Computed values

| formula | space group | case | method | remark | enthalpy difference with respect to the Cmmm structure [meV/atom] |
|---|---|---|---|---|---|
| cubic CuRh | Pm-3m | at p = 12 GPa | TPSS | doubtful: it includes the strain energy of another functional's geometry | -13.84 |